Relaxed structures from a DFT study of the reaction Cl* + H* → HCl(g) (recombinative desorption) at a threefold atom at the trench's edge and the dimer atom that it bears (In-Cl and As-H) on otherwise clean InAs(001)-β2(2×4)

They can include metastable forms and reference structures, such as a clean host or a free molecule. Learned potentials proposed many of the starting structures, and made any amorphous part.

A slab (As56ClH25In44), relaxed in r2SCAN+rVV10 with the first 56 atoms held:
126
Lattice="17.2042 0 0 0 17.2042 0 0 0 25" pbc="T T F"
H 0.987 0 6
H 3.314 0 6
H 7.615 0 6
H 9.589 0 6
H 11.916 0 6
H 16.217 0 6
H 3.314 4.301 6
H 5.288 4.301 6
H 7.615 4.301 6
H 11.916 4.301 6
H 13.89 4.301 6
H 16.217 4.301 6
H 0.987 8.602 6
H 3.314 8.602 6
H 7.615 8.602 6
H 9.589 8.602 6
H 11.916 8.602 6
H 16.217 8.602 6
H 3.314 12.903 6
H 5.288 12.903 6
H 7.615 12.903 6
H 11.916 12.903 6
H 13.89 12.903 6
H 16.217 12.903 6
As 2.15 0 6.994
As 6.452 0 6.994
As 10.753 0 6.994
As 15.054 0 6.994
As 2.15 4.301 6.994
As 6.452 4.301 6.994
As 10.753 4.301 6.994
As 15.054 4.301 6.994
As 2.15 8.602 6.994
As 6.452 8.602 6.994
As 10.753 8.602 6.994
As 15.054 8.602 6.994
As 2.15 12.903 6.994
As 6.452 12.903 6.994
As 10.753 12.903 6.994
As 15.054 12.903 6.994
In 2.15 2.15 8.514
In 6.452 2.15 8.514
In 10.753 2.15 8.514
In 15.054 2.15 8.514
In 2.15 6.452 8.514
In 6.452 6.452 8.514
In 10.753 6.452 8.514
In 15.054 6.452 8.514
In 2.15 10.753 8.514
In 6.452 10.753 8.514
In 10.753 10.753 8.514
In 15.054 10.753 8.514
In 2.15 15.054 8.514
In 6.452 15.054 8.514
In 10.753 15.054 8.514
In 15.054 15.054 8.514
As 12.897 2.111 9.969
As 4.324 2.174 10.025
As 0.049 2.255 9.963
As 8.619 2.261 10.025
As 8.618 6.338 10.016
As 4.326 6.422 10.03
As 12.899 10.712 9.965
As 4.324 10.788 10.024
As 8.619 10.839 10.026
As 0.049 10.855 9.963
As 8.621 14.949 10.026
As 4.326 15.027 10.03
As 12.972 6.443 10.146
As 17.192 6.416 10.13
As 12.971 15.048 10.135
As 17.194 15.019 10.127
In 8.702 0.005 11.358
In 8.711 8.576 11.361
In 4.381 0 11.469
In 16.975 0.125 11.47
In 4.371 8.608 11.453
In 16.952 8.728 11.47
In 13.331 0.075 11.555
In 13.149 4.168 11.619
In 4.415 4.294 11.628
In 13.314 8.687 11.572
In 13.175 12.784 11.588
In 4.431 12.906 11.636
In 17.113 4.228 11.697
In 8.695 4.313 11.713
In 17.131 12.834 11.692
In 8.681 12.892 11.699
As 2.092 0.012 12.843
As 6.57 -0.001 12.85
As 2.081 8.624 12.83
As 6.564 8.617 12.837
As 10.939 8.593 12.783
As 10.949 17.19 12.8
As 2.237 4.292 13.203
As 10.879 4.265 13.202
As 15.122 12.024 13.249
As 2.249 12.91 13.204
As 10.892 12.902 13.213
As 15.176 0.908 13.259
As 15.117 3.41 13.263
As 6.53 4.265 13.307
As 15.169 9.522 13.27
As 6.537 12.907 13.324
In 2.895 1.988 14.342
In 10.231 1.968 14.331
In 2.827 6.62 14.312
In 2.88 10.599 14.33
In 10.259 10.587 14.302
In 2.894 15.225 14.322
In 10.193 15.211 14.314
In 10.838 6.595 14.484
In 6.366 6.651 14.554
In 6.532 10.52 14.645
In 6.56 1.886 14.675
In 6.553 15.299 14.658
As 8.649 7.461 15.785
Cl 12.782 6.688 15.851
As 4.404 7.361 16.24
As 4.451 9.844 16.244
As 8.66 9.894 16.228
As 4.458 15.956 16.246
As 4.461 1.235 16.258
As 8.663 1.231 16.257
As 8.65 15.952 16.254
H 8.713 7.001 17.222
